bare Si(100), with buckled dimers (p(2×2)), one impact of a neutral 5 eV Cl atom, incident along the normal, on a line that passes 1.79 Å from Si at the top and 0.84 Å from Si 1.4 Å below the top, slab at 0 K, depths below the host's highest atom, negative above it
functional: r²SCAN molecular dynamics
remark: one trajectory, not a mean
potential energy gain after 1.3 fs: -0.77 eV
potential energy gain after 12.4 fs: -1.28 eV
potential energy gain after 22.9 fs: -2.11 eV
potential energy gain after 32.8 fs: -2.77 eV
potential energy gain after 43.2 fs: -0.40 eV
potential energy gain after 45 fs: -0.25 eV

bare Si0.5Ge0.5(100), with buckled dimers (p(2×2)), recoil ejection of Ge from the surface, kick along the outward normal to the Ge atom, which has 1 Ge-Ge and 2 Ge-Si bonds to the surface and lies 0.01 Å below the highest atom, 1.22 nm² cell at 0 K, one trajectory after a recoil of 7.778 eV
functional: r²SCAN molecular dynamics
potential energy gain after 13.09 fs: 0.85 eV
potential energy gain after 24.03 fs: 2.09 eV
potential energy gain after 39.16 fs: 3.51 eV
potential energy gain after 57.35 fs: 4.47 eV
potential energy gain after 74.98 fs: 4.99 eV
potential energy gain after 98.53 fs: 5.54 eV